DFT results

Q: What does MS0 give for Cd3Zn4SSe6 (Cm) (remark: doubtful: it includes the strain energy of another functional's geometry)?
A: The formation energy is -0.65 eV per atom.

Q: What does PET-OMAD-S (machine-learned potential) give for Ti4GeN2 (Cmcm)?
A: The formation energy is -1.46 eV per atom.

Q: What does r2SCAN give for Al3CuCo3Ir (P4mm)?
A: The formation energy is -0.34 eV per atom.

Task: estimate the PBE+U result for Ti3FeAgO8 (Cm).
Answer: formation energy -2.77 eV per atom

Task: estimate the MACE-MPA-0 (machine-learned potential) result for GaBN2 (P-4m2).
Answer: formation energy -0.56 eV per atom

Task: estimate the MACE-MPA-0 (machine-learned potential) result for MnTiSe8 (P422).
Answer: formation energy -0.36 eV per atom

Task: estimate the HSE06 result for CaSrBa2Se3S (C2/m) (C2/m ordering, 50% unlike pairs).
Answer: formation energy -2.24 eV per atom

Q: What does LDA give for NiRhP (P4/nmm)?
A: The formation energy is -0.76 eV per atom.

Q: What does PBEsol give for SnInCuTe4 (I-4)?
A: The formation energy is -0.17 eV per atom.

Task: estimate the HSE06 result for Al4RhNi2 (R-3m).
Answer: formation energy -0.87 eV per atom

Q: What does RPA@r2SCAN give for NbAlCo (P63/mmc)?
A: The formation energy is -0.29 eV per atom.

Task: estimate the r2SCAN result for Ti2WB2 (P4/mbm).
Answer: formation energy -0.69 eV per atom